{"compound": "La2AuIn", "space_group": "P4/mmm", "method": "r2SCAN meta-GGA", "density [g/cm³]": 8.49, "cohesive energy [eV/atom]": 4.15, "states at Fermi level [per eV per atom]": 0.83}